Calculated properties

According to RPBE on r2SCAN geometries, niobium in an interstitial position in hexagonal ZrB2 (zirconium diboride) in P6/mmm, hexagonal (remark: not checked against measurements; may not be converged with the cell's size; it pushes an atom of B off its site) has a Nb defect formation energy (reference: elemental bulk Nb) of 12.79 eV.
At the HSE06 on r2SCAN+rVV10 geometries level, t-phase ZrO2 (P42/nmc) with 6.25% Sr (cation-site basis) and 3.12% compensating O vacancies (O-site basis) (epitaxial constraint: polar phase (111), biaxial strain 0%, orientation of lowest energy for this phase, 1 SQS, Zr30Sr2O62) (remark: the same calculation in r2SCAN+rVV10 missed its lab check) shows a ΔE vs. polar Pca21 film of -4.5 meV per formula unit.
According to r2SCAN+rVV10, a neutral Bi atom on As's site in clean (110) face of AlAs (surface cell area 1.36 nm²) has a Bader charge of Bi in the top atomic layer of -1.38 e, a Bader charge of Bi in the second atomic layer of -1.77 e, a Bader charge of the Bi atom in the third atomic layer of -1.79 e, a bismuth Bader charge, fourth atomic layer of -1.80 e and a q_Bader(Bi), sixth atomic layer of -1.82 e.
At the DD-r2SCAN level, a complex of substitutional arsenic on the silicon site and substitutional zirconium on the silicon site in quartz (silica) in P3_221, trigonal (net magnetization 1 μB (q = 0), 0 μB (q = -1)) (remark: one charge is never the lowest (negative U)) shows a mass-weighted displacement ΔQ between charge states 0 and -1 of 6.38 amu^½ Å and a largest single-atom relaxation between charge states 0 and -1 of 0.35 Å.
At the DD-PBE0 on HSE06 geometries level, a complex of substitutional germanium on the zirconium site and substitutional lanthanum on the zirconium site in monoclinic zirconia (charge 0, spin 1/2, about C1 symmetry, nucleus: La with 7 O at 2.24 to 2.52 Å, part of the defect, 4.46 Å from the atom with the most spin) (remark: a lower, rearranged state exists; the isotropic part lacks core polarization) shows a ¹³⁹La Fermi contact hyperfine coupling of 56.6 MHz and an anisotropic HF constant b of ¹³⁹La (defined by A∥ = a + 2b) of 15.2 MHz.
At the ωB97M-V/SMD//B3LYP-D4 level, intermediate 1 in the scission of the Si-O bond of SiO2 (cluster model Si(OH)F2-OSiH3) by the OH⁻ anion in an aqueous medium (6 further explicit waters, etchant at 1 mol/L, associative path; at this point: adduct) shows a Wiberg index of the scissile Si–O bond to the leaving group of 0.67, a central Si atomic charge (IAO) of 1.93 e and an intrinsic atomic orbital (IAO) charge of the departing oxygen of -1.03 e.
At the r²SCAN level, an H atom (neighbours Ga at 1.60 Å (which has 3 O), Ga at 1.97 Å (5 O); nearest O at 2.47 and 2.49 Å) at an O vacancy with one H 2.1 Å away (charge -1; as H on metal; the missing O was bonded to 3 Ga; the metals nearest to the vacant site are Ga at 1.7 Å, In at 1.7 Å, Ga at 2.7 Å, Ga at 3.3 Å and Ga at 3.4 Å) in amorphous InGaO_x (In/Ga = 1/1) (remark: such values missed their lab check, which had only other elements; a learned potential made the glass; metals trap two of the electrons, and in HSE06 such forms are almost never as stable as charge +1; includes a lasting rearrangement of the glass) shows a C_Q(²H) of 0.077 MHz and a quadrupolar asymmetry parameter η_Q of 0.17.
According to r²SCAN, C trapped at a vacancy in Os in P63/mmc (C next to 5 Os) has a smallest ħω of the three localized C modes in a rigid host lattice of 43 meV, an intermediate ħω of the three localized C modes in a rigid host lattice of 81 meV and a highest C vibrational frequency ħω in the rigid-lattice approximation of 90 meV.
According to LAK on r2SCAN geometries, an O atom (bonded to 2 Ga and 1 Zn; 3.60 Å from the defect) at an O vacancy (charge 0; the missing O was bonded to 1 Ga and 2 Zn; nearest metals Ga at 1.5 Å, Zn at 1.8 Å, Zn at 2.1 Å, Ga at 2.8 Å and Ga at 3.3 Å) in amorphous Ga-Zn oxide (Ga:Zn = 1:1) (remark: such values missed their lab check; a learned potential made the glass; the sign means little, as η is near 1) has a ¹⁷O quadrupole coupling constant (C_Q) of -3.54 MHz.
At the r²SCAN level, Ga migration by the interstitial mechanism in CoSi2 in Fm-3m shows a Bader charge on Ga at the saddle point of -0.22 e, a magnetic moment of Ga at the transition state of 0 Bohr magnetons, a transition-state relaxation volume of 17.9 Å³, a shortest Ga-Si interatomic distance at the saddle point of 2.31 Å and a shortest Ga-Co interatomic distance at the saddle point of 2.41 Å.
At the harmonic transition-state theory on r2SCAN+rVV10//rev-vdW-DF2 level, the reaction Al(N(CH3)2)* → Al* + N(CH3)2* on Al-terminated D023-ZrAl3(110) (remark: the same calculation in rev-vdW-DF2 missed its lab check on barriers; the barrier may be too low, as DFT didn't follow the whole path) shows a base-10 logarithm of the forward reaction rate constant in s⁻¹ at 200 °C of 6.2, a base-10 logarithm of the forward reaction rate constant in s⁻¹ at 300 °C of 7.6, a base-10 logarithm of the forward reaction rate constant in s⁻¹ at 400 °C of 8.6 and a log₁₀(k_−1/s⁻¹), reverse step, per site with θ = 1 for each reacting adsorbate, T = 300 °C of 2.1.
At the r2SCAN+rVV10 level, the reaction O-H* + In(acac)3 → O-In(acac)2* + Hacac (first ligand exchange) on wurtzite-phase ZnO(0001) ALD starting surface with 5.6 bridging hydroxyls (OH) per nm² (surface cell area 1.08 nm²) (remark: this method missed its lab check on barriers; a higher saddle may lie on the way; the polar slab has an unscreened field) shows an energetic span of the reaction path, desorption included (largest rise from any state to a later one) of 2.11 eV.